When CH3/IrSi(011), Si-terminated (axes b < a < c) (A = 1.57 nm²) is calculated with optB88-vdW//rev-vdW-DF2 (remark: not checked against measurements), the coverage-averaged adsorption energy at 10.2/nm², per adsorbate, negative when stable is -2.11 eV.

When cyclo[C(CH2CH3)CH2CH2CH2CH2]* on Mo(110) is calculated with optB88-vdW//rev-vdW-DF2 (remark: the same calculation in rev-vdW-DF2 missed its lab check), the formation energy relative to CH4(g) and H2(g) is 4.37 eV.

When the reaction FC6H4NH2 → FC6H4NH2* (which only swaps a proton with the surface) on non-crystalline HfO2 with 6.7 surface OH groups per square nanometer (supercell area of 1.19 nm²) is calculated with ωB97M-V//r²SCAN+rVV10 (remark: r2SCAN+rVV10 missed its lab check on barriers; a lower path may exist; one patch of a glass that a learned potential made; the saddle may be that of another motion; the step only swaps a proton, and leaves the molecule whole), the activation barrier relative to the adsorbed state is 1.24 eV and the transition-state energy relative to the separated reactants is -0.27 eV.

We ran r²SCAN+rVV10 on the reaction Ru(dmbd)(CO)3 → C9H9O3Ru* + H* (dissociative adsorption; dmbd = 2,3-dimethylbutadiene) on pristine Ru(0001) surface (surface supercell of 1.01 nm²) (remark: a further reaction gives a lower product; other bonds change too) and found that its ΔZPE of reaction (separated reactants → product) is -0.17 eV.

We ran rev-vdW-DF2 on chd adsorbed on Mo/N-terminated β-Mo2N(001) (chd: 1,3-cyclohexadiene) (remark: this method missed its lab check on binding energies) and found that its ΔG of adsorption at 200 °C and a pressure of 10 Pa, harmonic adsorbate model is -1.37 eV, its ΔG of adsorption at 300 °C and a pressure of 10 Pa, harmonic adsorbate model is -1.08 eV and its ΔG of adsorption at 400 °C and a pressure of 10 Pa, harmonic adsorbate model is -0.79 eV.

We ran r²SCAN + transition-state theory with a kT/h prefactor on an O vacancy near the interface of amorphous ZrO2 on amorphous SiO2 (5.4 Å into the amorphous SiO2 from interface 1, total charge 0, reaction: Si-Si + H2 → Si-H + H-Si) (remark: one path at one site in one model; may include a change elsewhere in the stack; not checked against measurements) and found that its log₁₀ of the forward reaction rate (s⁻¹) including zero-point energy at 125 °C is -16.6, its log₁₀ of the forward reaction rate (s⁻¹) including zero-point energy at 400 °C is -4.3, its log10 of the ZPE-corrected reverse rate constant in s⁻¹ at 125 °C is -14.2 and its log10 of the ZPE-corrected reverse rate constant in s⁻¹ at 400 °C is -2.9.

When the reaction Al(CH3CH(CH2)CH3)3* → Al(CH3CH(CH2)CH3)2* + CH3CH(CH2)CH3* on Al-terminated Al3Ti(110) is calculated with rev-vdW-DF2, the r(Al···C) of the scissile bond in the transition structure is 2.59 Å, the transition-state imaginary-mode wavenumber with immobile slab atoms, sign dropped is 91 cm-1, the Q_ads^TS (Bader, net) is -0.72 e and the E_ZPE(TS) − E_ZPE(IS) is -0.02 eV.

When Ga adatom on suspended single-layer 1H-MoS2 with a single Nb_Mo substitution (transition state for permeation through the layer) is calculated with r²SCAN+rVV10, the atom–sheet distance, measured from the sheet's mid-plane is 0.80 Å, the Bader effective charge of Ga, positive for electron loss is 0.79 e, the local magnetic moment on the Ga atom from Hirshfeld partitioning is 0.06 μB, the net magnetic moment (spin) is 0 μB, the shortest gallium–sulfur distance is 2.12 Å and the shortest gallium–molybdenum distance is 2.37 Å.

We ran r2SCAN on an O atom (bonded to 2 In, 1 Ga and 1 Zn; 2.86 Å from the defect) at an O vacancy holding two H (charge 0; as two H on metals; the missing O was bonded to 2 In and 1 Zn; nearest metals In at 2.1 Å, In at 2.1 Å, Zn at 2.2 Å, In at 3.2 Å and Zn at 3.2 Å) in amorphous phase of In-Ga-Zn-O with 5:1:3 cation stoichiometry (remark: such values missed their lab check; a learned potential made the glass) and found that its C_Q (e²qQ/h) of ¹⁷O is -1.34 MHz and its EFG asymmetry parameter η is 0.24.

We ran optB88-vdW//rev-vdW-DF2 on the adsorbed TaF5 species on the N-terminated (10-11) facet of ε-phase TaN (remark: the same calculation in rev-vdW-DF2 missed its lab check; some starts fell apart, so it may be short-lived) and found that its surface binding energy of the adsorbate, Eb (negative if bound) is -3.49 eV and its E_f [reference phases: Ta(s), HF(g), H2(g)] is -9.21 eV.

We ran PBE0-D3(BJ)//ωB97X-D3(BJ) on the bimolecular gas-phase O-transfer step from RhCl(PF3) + N2O to RhOCl(PF3) + N2 (remark: the same calculation in ωB97M-V missed its lab check on transition metals' reaction enthalpies) and found that its ΔHr(T = 298 K) is -127.0 kJ mol⁻¹.

We ran PBEsol on Sc-doped layered hexagonal AlN (33.3% of cation sites, layers held flat) (pinned to the wurtzite polymorph's (0001) surface mesh, biaxial in-plane strain of +2%, cation disorder from a single Al32Sc16N48 SQS) (remark: not checked against measurements) and found that its ΔE vs. wurtzite film is 76.2 meV per formula unit.